r2SCAN meta-GGA gives vacancy-mediated migration of In in TaC (tantalum carbide) [No. 225] (on the C sublattice, in a pair with one C vacancy) a net Bader charge of the In atom in the transition state of -0.28 e, a local magnetic moment on In in the transition state of 0 μ_B, a V$_{rel}$ (saddle point) of 22.1 Å^3, a shortest In-C interatomic distance at the saddle point of 2.09 Å and a shortest In-Ta interatomic distance at the saddle point of 2.50 Å.